Calculated properties

Pd3Pb3Bi4 (space group Cmcm) was studied in r2SCAN+rVV10, where its net moment equals 0.00 μB/atom.
Within r2SCANh, GeSi11C12 (space group P31m) is found to have a net moment of 0.00 μB/atom.
Within DFT-r2SCAN, SbAs3O9 (space group Cc) is found to have an energy of formation of -1.22 eV/atom.
LaSc(BO3)2 (space group P-1) was studied in DFT-r2SCAN, where its volume equals 11.6 Å³/atom.
Ba3Nb2VO9 (space group P6_3mc) was studied in DFT-r2SCAN, where its shear modulus equals 75 GPa and its Young's modulus equals 190 GPa.
CaPrPd6 (space group P4/mmm) was studied in DFT-r2SCAN, where its volume equals 17.8 Å³/atom.
Within DFT-r2SCAN, CoGe (space group Pnma) is found to have a shear modulus of 99 GPa and a Young's modulus of 244 GPa.
Within DFT-r2SCAN, TiTa3Al8 (space group P4/mmm) is found to have a shear modulus of 105 GPa and a Young's modulus of 253 GPa.
Within r2SCAN+rVV10, (CO2)(TeF6) (space group P-1) is found to have a hole self-trapping energy of 0.54 eV and a depth of the self-trapped hole's level of 1.48 eV.
reidite (zirconium orthosilicate) was studied in HSEsol, where its calculated band gap equals 6.07 eV. In the lab, ZrSiO4 (amorphous) shows a band gap of 6.0 eV.
Within DFT-r2SCAN, ZrRh3Au2 (space group R3m) is found to have a net moment of 0.00 μB/atom.
Y2NF3 (space group I-42d) was studied in r2SCAN0, where its calculated band gap equals 5.62 eV.
SrZnPbAs2 (space group R-3m) was studied in rev-vdW-DF2, where its calculated band gap of a free layer equals 0.48 eV.
CsNi4As2 (space group P6_3/mmc) was studied in DFT-r2SCAN, where its volume equals 17.9 Å³/atom.
K4Ga2O3(O2)2 (space group C2) was studied in DFT-HSE06, where its calculated least direct gap equals 4.07 eV and its calculated band gap with spin-orbit coupling equals 4.07 eV.
LaYSe3 (space group Cmcm) was studied in r2SCAN+rVV10, where its net moment equals 0.00 μB/atom.
Within DFT-r2SCAN, CsSc8Ge2S8 (space group P2/m) is found to have a shear modulus of 29 GPa and a Young's modulus of 72 GPa.
Within the study of a defect (r2SCAN, against HSE06's band edges, with one trapped carrier's self-interaction removed), substitutional vanadium on the Ge site in Sr4Ti4Ge5O22 (space group P2_1/c) is found to have a defect's formation energy in mid-gap, under the growth that favours it of -1.11 eV.
Within RPBE, a (001)-oriented surface of NaNi30Zn20InGe4 (space group C2/m) (remark: on the NaNi4Zn2In side of (001), C next to Ni, O to Na, Ni and Zn) is found to have a barrier to splitting gaseous CO2 in RPBE of 0.62 eV, a barrier to splitting adsorbed CO2 in RPBE of 0.73 eV and a transition-state energy for splitting CO2 in RPBE of 0.62 eV.
Within r2SCAN+rVV10, potassium thioantimonite (K3SbS3) (space group P2_13) is found to have a volume of 29.5 Å³/atom.
Sc23Ga7Sn2O48 (space group P1) was studied in DFT-HSE06, where its energy of formation equals -3.16 eV/atom.
Within DFT-r2SCAN, Th2Co14B (space group P4_2/mnm) is found to have a largest atomic moment of 1.92 μB, a magnetisation of 1.07 T, a size of the spin polarisation at Fermi level of 43 % and a lead of parallel spins over the best other order of 10 meV per magnetic atom.
Ga2Al4O9 (space group P3c1) was studied in DD-RSH-CAM with spin-orbit coupling, where its calculated band gap equals 8.27 eV.
Within DFT-r2SCAN, Zr2Se3S3 (space group P2_1/m) is found to have a volume of 23.4 Å³/atom.
Within DFT-PBEsol, Y11Ga20TiO48 (space group F222) is found to have a density of 5.80 g/cm³ and an energy above competing phases of 22 meV/atom.
BaHf6N9 (space group P-1) was studied in DFT-r2SCAN, where its energy of formation equals -1.66 eV/atom.
ZnGa6SnAs8 (space group F-43m) was studied in r2SCAN+rVV10, where its density equals 5.40 g/cm³, its energy above competing phases equals 17 meV/atom and its cohesive energy equals 3.37 eV/atom.
Within r2SCAN+rVV10, Mo3P (space group I-42m) is found to have an energy of formation of -0.37 eV/atom.
Within r2SCAN+rVV10, TiSnF8 (space group Cmmm) is found to have a shear modulus of 48 GPa and a Young's modulus of 115 GPa.
Within r2SCANh, Ca3Ag8PtV16O48 (space group P4) is found to have a volume of 14.1 Å³/atom.
La2Rh2Al (space group C2/c) was studied in DFT-r2SCAN, where its density equals 7.62 g/cm³, its energy above competing phases equals 2 meV/atom, its cohesive energy equals 5.31 eV/atom and its states at Fermi level equals 0.43 per eV per atom.
La6Sn6V5S22 (space group P-1) was studied in r2SCAN+rVV10, where its net moment equals 0.00 μB/atom.